Simulation summary

- Cr1 Pd1 Se3 (P21/m, #11): r2SCAN+rVV10 (remark: the magnetic order is undecided) magnetic moment per atom 0.63 μB/atom
- Mo2 Ni3 Si3 Tc1 (Pnma, #62): r²SCAN (remark: the magnetic order is undecided) magnetic moment per atom 0.00 μB/atom